We ran GGA-PBE on a (111) slab of indium metal (In) (roughly 10 Å in thickness, outermost In sites occupied by Sr) and found that its mean distance to the nearest neighbour is 3.225 Å, its height between the outermost atoms is 8.815 Å and its distance from a replaced site to the nearest atom of the rest of the film is 3.373 Å. We ran GGA-PBE on the (110) surface of MgHfN2 [I-42d] (8.6 Å film) and found that its mean distance to the nearest neighbour is 2.030 Å, its distance between the film's outermost nuclei is 6.954 Å and its shortest distance between two atoms is 1.933 Å.